Calculated properties

Compound; Case; Theory; Remark; Second-moment width √M_2 of the full In, Ga and H ESR hyperfine envelope [mT]; Second-moment width √M_2 of the full In, Ga and H ESR hyperfine envelope omitting the nucleus with the largest share of M_2 [mT]; Effective fraction of the ~170-atom cell over which the spin is delocalised (participation ratio)
a-InGaZnO4 at a low density of 5.24 g/cm³; "O vacancy holding one H (charge 0; as H on metal; the missing O was bonded to 1 Ga and 2 Zn; nearest metals Ga at 1.7 Å, Zn at 1.8 Å, Zn at 1.8 Å, In at 3.1 Å and Zn at 3.5 Å)"; r²SCAN; "not checked against measurements; a learned potential made the glass; it may ionize in a larger cell; this form is never the stable one in HSE06"; 65.7; 47.1; 0.051